barium metatantalate in P-31m, #162, biaxial ε∥ = +0.8%, (0001) plane; mBJ; calculated VBM–CBM gap: 5.56 eV [experiment: unstrained BaTa2O6 (orthorhombic): band gap 4.1 eV]
Mn6N (manganese nitride) in P-31m, #162, biaxial ε∥ = +0.8%, (0001) plane; HSE06 hybrid DFT; calculated VBM–CBM gap: 0.00 eV
Li2GaAlSe4 (lithium gallium aluminum selenide) in I-42m, #121; PBEsol+D3(BJ); calculated VBM–CBM gap: 1.77 eV
La-Cu-Zn-Al compound LaCuZn2Al in Imm2, #44; r2SCAN meta-GGA; calculated VBM–CBM gap: 0.00 eV
YSeO3F in P21/m; HISS; calculated VBM–CBM gap: 6.29 eV
MgHgS2 (magnesium mercury sulfide) in R-3m, #166, biaxial ε∥ = +0.5%, (0001) plane; DFT-LDA; calculated VBM–CBM gap: 1.39 eV
Hf2Zr2S3Se5 in P3m1, #156, biaxial ε∥ = +1.5%, (0001) plane; rev-vdW-DF2; calculated VBM–CBM gap: 0.36 eV
gadolinium oxide fluoride in P4/nmm, #129; HSE06 hybrid DFT; calculated VBM–CBM gap: 3.81 eV